According to r²SCAN, a Bi atom occupying a Zr lattice site (Bi_Zr) in ZrWN2 [P-6m2, no. 187] (substitution level 1/8) has a lattice constant a of 3.688 Å, a cell parameter along the c axis of 4.458 Å, a ⟨dNN⟩ (dopant site, 5-fold coordination) of 2.255 Å and a relative variation of the volume per atom of 2.526 %.

At the r2SCAN+rVV10 level, neutral antisite S on the Se sublattice (S_Se) in ordered PtSSe0.5Te0.5 [P2/m, no. 10] (simulation box of 24 atoms) shows a D(E) averaged from about 0.4 eV below to about 0.4 eV above EF of 0.186 states/eV per atom.

At the PBEsol level, a neutral native Zr interstitial (Zr_i) in ordered Hf0.25Zr0.75 [Pmm2, no. 25] (simulation box of 32 atoms) shows a D(E) averaged from about 0.4 eV below to about 0.4 eV above EF of 1.143 states/eV per atom.

At the PBEsol level, a B atom occupying a Ge lattice site (B_Ge) in thortveitite-type scandium pyrogermanate [C2/m, no. 12] (substitution level 1/6) shows a calculated maximum gap around the Fermi energy of 3.654 eV and a calculated E_LUMO − E_HOMO of 0.444 eV.

According to PBEsol, CoPd2 [Immm] has a lattice constant a of 2.683 Å, a b of 3.697 Å, a cell parameter along the c axis of 8.085 Å, a ρ of 11.26 g/cm3, a ⟨dNN⟩ of 2.620 Å and a shortest interatomic distance of 2.614 Å.

According to PBEsol, Ba3ScAlBi4 [Cm] has a formation energy from the elements of -0.73 eV per atom.

At the PBEsol level, a Ga atom occupying a Si lattice site (Ga_Si) (site 1 of 8) in GeSi8C [R3m, no. 160] (substitution level 1/32) shows a ΔE_sub of 0.58 eV.

At the optPBE-vdW level, Y2AgSe (110) [Cmcm, no. 63] (d_slab = 7.8 Å) shows a D(E) averaged from about 0.2 eV below to about 0.2 eV above EF of 0.954 states/eV per atom.

According to r2SCAN+rVV10, FePt5 (10-10) [P-62m, no. 189] (d_slab = 16.5 Å) has a D(E) averaged from about 0.2 eV below to about 0.2 eV above EF of 0.878 states/eV per atom, a DOS spin polarization near EF of -24.31 % and a max. atomic spin moment ms of 3.573 μ_B.

At the HSE06 level, ScPd5Zn4 (110) [P4/mmm, no. 123] (d_slab = 9.0 Å) (remark: doubtful: it includes the strain energy of another functional's geometry) shows an E_surf of 1.10 J/m^2.

At the PBEsol level, Ba2N2F (010) [C2/c, no. 15] (d_slab = 4.1 Å) shows a D(E) averaged from about 0.2 eV below to about 0.2 eV above EF of 0.516 states/eV per atom.

At the r²SCAN level, the (101) surface of EuCo2P2 [I4/mmm] (10.6 Å film) shows a net magnetic moment μ of 1.43 μB/atom.